Computed values

HSE06 hybrid DFT gives ordered MnGa0.5Al0.5As2O8 in C2, no. 5 a computed least direct gap of 4.50 eV, a density of 3.34 g/cm³ and an energy above competing phases of 29 meV/atom.
r2SCAN meta-GGA predicts that VHfAlO6 in P2_1/c, no. 14 has a volume of 13.2 Å³/atom.